First-principles data

According to r²SCAN, a (0001) slab of PuCl₃ (P6₃/m) (thickness t = 6.2 Å) (remark: doubtful: the cell isn't fully relaxed) has a specific surface energy of 0.4 J/m2.
According to r²SCAN, a (100) slab of ordered Ga₀.₂Al₀.₈N (I4̄) (thickness t = 3.5 Å) has an IP of 5.7 eV.
According to MACE-MPA-0 (machine-learned potential), ordered Cs₀.₅Rb₀.₅NaCuP (Pm) has a cell volume per atom of 28 Å^3/atom.
At the EV93 level, a Ca_Mg center (site 1 of 2) in MgBiO₃ (R3) (on 1 of 8 sublattice sites) shows a theoretical widest gap in the density of states around EF of 1.245 eV and a theoretical HOMO-LUMO gap of 1.245 eV.
According to WC, a (001) surface slab of Au₆Ag₅In (~12 Å thick ({110} of the parent tetragonal lattice), outermost Au replaced by Cu) has a workfunction of 4.1 eV.
At the r²SCAN level, In8SiGe3O4 (C2) shows a mass density of 5.890 g cm⁻³, an avg. NN distance rNN of 2.343 Å, a unit-cell edge length a of 7.747 Å, a cell parameter along the b axis of 11.55 Å, a c-axis length of 7.744 Å and a conventional-cell β of 90.02 °.
At the r²SCAN level, a neutral Te_Hg center in CsNaHgTe₂ (I4̄m2) (45 atoms per supercell) shows a mean radial displacement of the defect's first coordination shell (positive outward) of 0.235 Å and a maximum atomic displacement in the host lattice of 0.464 Å.
According to HISS, a (100) slab of CaTiF₆ (C2/m) (thickness t = 12.3 Å) has an IP of 11.8 eV.
At the GGA-PBEsol level, Ti3NbMoAl3 (P4mm) shows a density of states N(E) averaged over approximately EF ± 0.4 eV of 0.971 states/eV per atom.
According to r²SCAN, an Au_Ni center in CoNiCuAl₃ (P4mm) (on 1 of 4 sublattice sites) has a substitution energy E_sub of 1.1 eV.
At the MS0 level, a 2D sheet of Mo₂ReS₄Se₂ (Cm) (1 monolayer) shows a theoretical bandgap of 0.0 eV.
At the SevenNet-0 (machine-learned potential) level, a (001) slab of Ca₃Mg₂In₂ (Immm) (thickness t = 10.5 Å) shows a specific surface energy of 0.4 J/m2.
At the r2SCAN+D3(BJ)-ATM level, TaIr₂Cu (I4/mmm) shows a density of states N(E) averaged over approximately EF ± 0.4 eV of 0.516 states/eV per atom.
According to SevenNet-0+D3(BJ) (machine-learned potential), a P_Cu center in chalcopyrite CuBSe₂ (I4̄2d) (on 1 of 8 sublattice sites) has a substitution energy E_sub of 1.7 eV.
At the LDA level, Au₃Ag₄ (Immm) shows a theoretical bandgap of 0.0 eV.
According to optB88-vdW, Nb₆RhAu (Pm3̄) has a density of states N(E) averaged over approximately EF ± 0.4 eV of 1.035 states/eV per atom.
At the r²SCAN level, the (100) surface of Co3NiSiGe (Pmn21) (3.7 Å film) shows a density of states N(E) averaged over approximately EF ± 0.2 eV of 0.445 states/eV per atom, an electron spin polarization in an energy window around EF of -33.41 % and a maximum local spin moment of 1.814 μB.
At the r²SCAN level, an In_Si center (4-fold site) in CoPdGe₂Si₂ (R3m) (on 1 of 8 sublattice sites) shows a unit-cell edge length a of 3.894 Å, a c-axis length of 21.33 Å, a mean distance between the dopant and its 4 nearest neighbours of 2.638 Å and a ΔV_atom/V_atom of 2.769 %.
According to PET-OMAD-S (machine-learned potential), AgSnBi (I4mm) has a lowest zone-center optical phonon frequency (negative if imaginary) of 23.19 cm-1.
At the r2SCAN+rVV10 level, a Fe_Ni center (site 1 of 2) in Ni₃AgAl₄ (P4/mmm) (on 1 of 12 sublattice sites) (remark: doubtful: it includes the strain energy of another functional's geometry) shows a substitution energy E_sub of 0.7 eV.
According to r²SCAN, a Ge_P center (3-fold site) in Ca₃Cu₂Zn₂P₄ (P3̄m1) (on 1 of 12 sublattice sites) (remark: doubtful) has a total spin moment per cell of 0.241 μB and a maximum local spin moment of 0.024 μB.
At the HSEsol+SOC level, the (100) surface of BaRuP (P4/nmm) (6.0 Å film) shows a density of states N(E) averaged over approximately EF ± 0.2 eV of 0.487 states/eV per atom.
At the SevenNet-0 (machine-learned potential) level, Ge₄N₄SO (Cm) shows a speed of sound (shear waves, polycrystal) of 3.257 km s⁻¹ and a Debye temperature from elastic constants of 435.5 K.
According to GGA-PBEsol, a neutral V_Cd center in CdZn₂STe₂ (P3m1) (24-site supercell, all Δμ = 0 relative to the elemental phases) has a formation energy E_f of 2.8 eV.